Computed values

HSE06 on r²SCAN geometries run on low-density amorphous InGaZnO4 (5.53 g/cm³), In atom (bonded to 5 O; 3.87 Å from the defect) at an O vacancy (charge 0; the missing O was bonded to 3 In; nearest metals In at 1.8 Å, In at 2.3 Å, In at 2.3 Å, Ga at 3.6 Å and Zn at 3.6 Å) (remark: such values missed their lab check, which had only other elements; a learned potential made the glass) finished: ¹¹⁵In NQCC (C_Q) = -184 MHz